Within GGA-PBEsol, Sr2PtAuN (P4/mmm, #123) is found to have a DOS near EF (about ±0.2 eV) of 0.386 states/eV per atom, a Hill-averaged shear modulus GH of 37.92 GPa, a Young's modulus (Voigt–Reuss–Hill average) of 97.63 GPa, an elastic stiffness c11 of 116.0 GPa, an elastic stiffness c12 of 26.13 GPa and an elastic stiffness c13 of 44.21 GPa.
Within HSE06, NiGe2 (Fm-3m, #225) is found to have a DOS near EF (about ±0.2 eV) of 0.286 states/eV per atom and a ⟨vF⟩ of 9.902 10⁵ m/s.
Within rSCAN, MnAl (Pm-3m, #221) (+0.8% biaxial strain in the (110) plane) is found to have a DOS near EF (about ±0.2 eV) of 0.465 states/eV per atom, a ⟨vF⟩ of 5.743 10⁵ m/s, a DOS spin polarization near EF of -51.84 % and a highest spin magnetic moment among all atomic sites of 3.525 Bohr magnetons. In the lab, unstrained MnAl (τ, P4/mmm) shows an ordered moment of 1.94 μB (for Mn).
Within HSEsol, LuO2 (P-1, #2) is found to have a DOS near EF (about ±0.2 eV) of 0.160 states/eV per atom.
Within vdW-DF3-opt2, Ni2Zn2Ge (P-3m1, #164) is found to have a DOS near EF (about ±0.2 eV) of 0.438 states/eV per atom.
TaNbCN (Pmm2, #25) (on the lattice of TaWCN) was studied in LDA, where its DOS near EF (about ±0.2 eV) equals 0.466 states/eV per atom and its ⟨vF⟩ equals 4.152 10⁵ m/s.
Within r2SCAN+SOC, Ir2Pt (Immm, #71) is found to have a DOS near EF (about ±0.2 eV) of 1.161 states/eV per atom and a ⟨vF⟩ of 4.330 10⁵ m/s.
Within GGA-PBEsol, TaRu (P4/nmm, #129) is found to have a DOS near EF (about ±0.2 eV) of 0.888 states/eV per atom, a ⟨vF⟩ of 3.161 10⁵ m/s, a Drude ħω_p (rms average over x, y and z) of 4.809 eV, an in-plane Drude plasma frequency of 5.300 eV, a free-carrier plasma energy in the c direction of 3.636 eV and a ρ0λ averaged over transport directions of 9.563 10⁻¹⁶ Ω m².
ZnSiAs2 (R3m, #160) was studied in MS-PBEl, where its DOS near EF (about ±0.2 eV) equals 0.114 states/eV per atom.
MoGeO2 (C2/m, #12) was studied in LDA (remark: doubtful), where its DOS near EF (about ±0.2 eV) equals 0.337 states/eV per atom.
BaGaGe (P-6m2, #187) was studied in LDA (VWN), where its DOS near EF (about ±0.2 eV) equals 0.505 states/eV per atom and its ⟨vF⟩ equals 5.291 10⁵ m/s.
Ga2NSb (Pmc21) (-1.2% uniaxial strain along [100]) was studied in r²SCAN, where its DOS near EF (about ±0.2 eV) equals 0.189 states/eV per atom, its E_strain equals 0.813 meV atom⁻¹ and its uniaxial normal stress (compression negative) equals -1.149 GPa.
Within WC, cubic Laves phase ZrCo2 (+1.6% uniaxial strain along [001]) is found to have a DOS near EF (about ±0.2 eV) of 1.279 states/eV per atom.
CaPdAl6 (P4/mmm, #123) was studied in r2SCAN+rVV10+SOC, where its DOS near EF (about ±0.2 eV) equals 0.278 states/eV per atom.
Within WC, LaPt2Ge2 (I4/mmm, #139) is found to have a DOS near EF (about ±0.2 eV) of 0.632 states/eV per atom.
Y2Sc2Si2N (I4/mmm, #139) (on the lattice of Y2Sc2Ge2N) was studied in LDA, where its DOS near EF (about ±0.2 eV) equals 0.777 states/eV per atom.
Within LDA, InSn (P4/mmm) (+2% uniaxial strain along [100]) is found to have a DOS near EF (about ±0.2 eV) of 0.520 states/eV per atom and a ⟨vF⟩ of 10.97 10⁵ m/s.
Rh5Mg (Cmmm, #65) was studied in r2SCAN+SOC, where its DOS near EF (about ±0.2 eV) equals 1.167 states/eV per atom.
TaZnAl2 (I-4m2, #119) (on the lattice of WZnAl2) was studied in WC, where its DOS near EF (about ±0.2 eV) equals 0.351 states/eV per atom and its ⟨vF⟩ equals 5.330 10⁵ m/s.
Within HSE06, Y2CuSn (P4/mmm, #123) (on the lattice of Y2AgSn) is found to have a DOS near EF (about ±0.2 eV) of 0.728 states/eV per atom and a ⟨vF⟩ of 3.463 10⁵ m/s.
BaPt2BAs (I4mm, #107) was studied in optB86b-vdW, where its DOS near EF (about ±0.2 eV) equals 0.622 states/eV per atom.
Within LDA, Mo3Ir2Cu3 (Amm2, #38) is found to have a DOS near EF (about ±0.2 eV) of 1.006 states/eV per atom.
Within GGA-PBEsol, Mn5Ir (C2/m, #12) (remark: not the ground state) is found to have a DOS near EF (about ±0.2 eV) of 1.336 states/eV per atom, a DOS spin polarization near EF of 8.06 %, a Hill-averaged shear modulus GH of 157.6 GPa, a Young's modulus (Voigt–Reuss–Hill average) of 395.2 GPa, a highest spin magnetic moment among all atomic sites of 0.993 Bohr magnetons and a VRH Poisson's ratio of 0.254.
TiMo2TaSi4 (Pmm2) (+3% uniaxial strain along [010], other dimensions held) was studied in r²SCAN, where its DOS near EF (about ±0.2 eV) equals 0.435 states/eV per atom, its E_strain equals 14.66 meV atom⁻¹ and its uniaxial normal stress (compression negative) equals 10.14 GPa.
HfMoS4 (Pm) was studied in HSE06+D3(BJ), where its DOS near EF (about ±0.2 eV) equals 0.162 states/eV per atom, its Hill-averaged shear modulus GH equals 36.97 GPa, its Young's modulus (Voigt–Reuss–Hill average) equals 91.47 GPa and its VRH Poisson's ratio equals 0.237.
Ni2As (Fm-3m) was studied in HSE06, where its DOS near EF (about ±0.2 eV) equals 0.588 states/eV per atom, its ⟨vF⟩ equals 6.520 10⁵ m/s, its elastic stiffness c11 equals 139.6 GPa, its elastic stiffness c12 equals 181.8 GPa and its elastic stiffness c44 equals 53.47 GPa.
TeSe2 (Cmmm, #65) was studied in rev-vdW-DF2, where its DOS near EF (about ±0.2 eV) equals 0.648 states/eV per atom, its ⟨vF⟩ equals 4.254 10⁵ m/s and its energy relative to the C2 phase equals 93.08 meV atom⁻¹.
Within optB86b-vdW, ordered ScSb0.5P0.5 (P63/mmc, #194) is found to have a DOS near EF (about ±0.2 eV) of 0.395 states/eV per atom.
IrRh2Zn (I4/mmm, #139) was studied in LAK, where its DOS near EF (about ±0.2 eV) equals 0.681 states/eV per atom and its ⟨vF⟩ equals 3.800 10⁵ m/s.
Within GGA-PBEsol, B2 VRu (Pm-3m, #221) is found to have a DOS near EF (about ±0.2 eV) of 1.584 states/eV per atom, a ⟨vF⟩ of 3.063 10⁵ m/s, a Hill-averaged shear modulus GH of 89.56 GPa, a Young's modulus (Voigt–Reuss–Hill average) of 242.4 GPa, a VRH Poisson's ratio of 0.353 and a polycrystalline longitudinal elastic wave velocity vl of 6.403 km s⁻¹.
Within PBEsol+SOC, TiCoCuAl (Pmmm, #47) is found to have a DOS near EF (about ±0.2 eV) of 0.794 states/eV per atom.
Sc2Au3In2 (R-3m) was studied in optB88-vdW, where its DOS near EF (about ±0.2 eV) equals 0.557 states/eV per atom.